When the (10-10) surface plane of Ni5 Pd1 (space group P-3m1) (4.4 Å film) is calculated with HSE06, the theoretical band gap is 0.00 eV.